DFT results

r2SCAN run on Ba4 Cu3 In1 [#25] finished: N_5d(E_F) of Ba in states/(eV·Ba atom) = 1.11, N_3d(E_F) of Cu in states/(eV·Cu atom) = 0.094, N_5s(E_F) of In in states/(eV·In atom) = 0.017, N_5p(E_F) of In in states/(eV·In atom) = 1.47
r2SCAN run on BiZnInF6 [P312] finished: B/G = 8.07, speed of longitudinal sound waves = 2.60 km s⁻¹, transverse speed of sound = 0.85 km s⁻¹, v_m = 0.97 km s⁻¹, Debye temperature = 109 K, minimum lattice thermal conductivity κ_min = 0.34 W/mK
r2SCAN run on Al2 Ca5 Sr2 [#64] finished: shortest Al–Al bond length = 2.62 angstrom, minimum Ca–Al interatomic distance = 3.22 angstrom, minimum Sr–Ca interatomic distance = 4.15 angstrom
r2SCAN+U run on CuCoAs2O7 [P1] finished: minimum As–O interatomic distance = 1.63 angstrom, minimum Cu–O interatomic distance = 1.96 angstrom, minimum Co–O interatomic distance = 1.99 angstrom
r2SCAN+rVV10 run on Cs3 Te6 U2 Y1 [#12] finished: formation energy = -1.4 eV/atom
r2SCAN run on Ir1 Rh2 Zr3 [#65] finished: average volume per atom = 18 Å^3/atom
r2SCAN run on B7 Ca9 F2 Li5 O21 [#1] finished: formation energy = -3.0 eV/atom
r2SCAN+rVV10 shifted to the HSE06 gap run on In2 S2 Se2 Sr1 [#66] finished: E_onset (direct absorption, α = 1/μm) = 3.05 eV, calculated onset–gap separation (E_onset − E_gap) = 0.12 eV, E_onset (direct absorption, α = 10/μm) = 3.62 eV, α_dir(589 nm) = 0.00 per μm, ideal solar conversion efficiency of a 0.5 micron thick PV cell without phonon-assisted absorption = 4.0 %
r2SCAN run on CuAu8In2 [Immm] finished: CIELAB lightness L* = 86, a* coordinate in CIELAB color space = 5, b* (CIELAB color) = 6, C* value in CIELAB color space = 8
r2SCAN+rVV10 run on Ba6 O1 S1 Sn2 [#225] finished: imaginary part of the interband dielectric function at 0.5 eV = 14, imaginary part of the interband dielectric function at 0.75 eV = 13, imaginary part of the interband dielectric function at 1 eV = 12, imaginary part of the interband dielectric function at 1.25 eV = 11, imaginary part of the interband dielectric function at 1.5 eV = 10, imaginary part of the interband dielectric function at 2 eV = 14
HSE06 run on Ba2 F6 Mg1 [#164] finished: calculated min. direct gap = 9.84 eV, calculated band gap with SOC = 9.55 eV
r2SCAN run on YPt2Cu2 [I4/mmm] finished: main component V_zz of the EFG tensor at Y = 8.77 ×10²¹ V/m², η_Q(Y) = 0.00, main component V_zz of the EFG tensor at Cu = -0.20 ×10²¹ V/m², η_Q(Cu) = 0.00, magnitude of the Cu quadrupole coupling constant = 1.06 MHz, highest Cu NQR frequency = 0.532 MHz